With r2SCAN, we obtain for Sc2GaN3 in P3m1 (no spin) a formation enthalpy of -1.60 eV atom⁻¹.